DFT results

r2SCAN ΔSCF predicts that a hydroxyl's O at interstitial H (charge -1; with two electrons trapped on metals) in amorphous InGaO_x (In/Ga = 2/1) (remark: a learned potential made the glass; most sites may ionize in a larger cell; some sites aren't minima in HSE06; some sites include a lasting rearrangement of the glass; most sites are probably less stable than at charge +1) has a 1-standard-deviation spread of the O 1s XPS chemical shift over 33 sites of 0.50 eV. r2SCAN ΔSCF gives a hydroxyl's O at an O vacancy holding two H (charge +2) in amorphous InGaO_x (In/Ga = 1/1) (remark: a learned potential made the glass; some sites aren't minima in HSE06) a 1-standard-deviation spread of the O 1s XPS chemical shift over 8 sites of 0.20 eV. LAK ΔSCF on r2SCAN geometries gives the O atom (of those within 4 Å) whose 1s level changes most at an O vacancy (charge +2) in amorphous Ga2O3 (remark: not checked against measurements; a learned potential made the glass; some sites aren't minima in HSE06; some sites include a lasting rearrangement of the glass) a 1-standard-deviation spread of the O 1s XPS chemical shift over 39 sites of 0.48 eV. HSE06 ΔSCF on r2SCAN geometries predicts that a hydroxyl's O at an O vacancy holding two H (charge +2) in amorphous In-Ga-Zn oxide (In:Ga:Zn = 1:2:1) (remark: a learned potential made the glass; some sites include a lasting rearrangement of the glass) has a 1-standard-deviation spread of the O 1s XPS chemical shift over 8 sites of 0.43 eV. HSE06 ΔSCF on r2SCAN geometries gives the O atom (of those within 4 Å) whose 1s level changes most at an O vacancy holding one H (charge -1; with two electrons trapped on metals) in amorphous InZnO_x (In/Zn = 1/2) (remark: not checked against measurements; a learned potential made the glass; most sites may ionize in a larger cell; some sites include a lasting rearrangement of the glass; most sites are probably less stable than at charge +1) a 1-standard-deviation spread of the O 1s XPS chemical shift over 24 sites of 0.48 eV. HSE06 ΔSCF on r2SCAN geometries gives the O atom (of those within 4 Å) whose 1s level changes most at an O vacancy holding one H (charge +1) in In-Ga-Zn oxide (amorphous, 4:1:1 metal atomic ratio) (remark: not checked against measurements; a learned potential made the glass; some sites include a lasting rearrangement of the glass) a 1-standard-deviation spread of the O 1s XPS chemical shift over 21 sites of 0.40 eV. HSE06 ΔSCF on r2SCAN geometries predicts that the O atom (of those within 4 Å) whose 1s level changes most at an O vacancy (charge +2) in amorphous GaZnO_x (Ga/Zn = 1/2) (remark: not checked against measurements; a learned potential made the glass; most sites include a lasting rearrangement of the glass) has a 1-standard-deviation spread of the O 1s XPS chemical shift over 31 sites of 0.56 eV.